{"compound": "InGaZnO4 in the amorphous state", "system": "In atom (bonded to 5 O at 2.10 to 2.27 Å), defect-free quenched configuration #3", "method": "DFT (r2SCAN)", "remark": "such values missed their lab check, which had only other elements; a learned potential made the glass", "indium-115 quadrupolar coupling C_Q [MHz]": 93, "quadrupole asymmetry parameter η": 0.73}
{"compound": "amorphous In-Ga-O with In:Ga = 1:2", "system": "O atom (bonded to 1 In and 2 Ga; 2.88 Å from the defect) at interstitial H (charge -1; as H on metal; nearest metals Ga at 1.5 Å, In at 3.0 Å, In at 3.0 Å, Ga at 3.1 Å and Ga at 3.2 Å)", "method": "DFT (r2SCAN)", "remark": "not checked against measurements; a learned potential made the glass; usually not the lowest form at this charge; without the cell's charged background, about 0.2 eV higher per unit of positive charge; with the core hole its sign may differ", "initial-state O 1s core-level shift (CLS) from the mean O binding energy in the defect-free film [eV]": 0.52, "initial-state O 1s core-level shift (CLS) from the same atom's binding energy in the pristine structure [eV]": 0.11}